[r2SCAN] hexagonal perovskite barium vanadium trisulfide: minimum V–S interatomic distance = 2.38 Å, minimum Ba–S interatomic distance = 3.35 Å
[r2SCAN] SmRu2CP in Cmcm: minimum Ru–C interatomic distance = 1.86 Å, minimum Ru–P interatomic distance = 2.43 Å, minimum Sm–C interatomic distance = 2.66 Å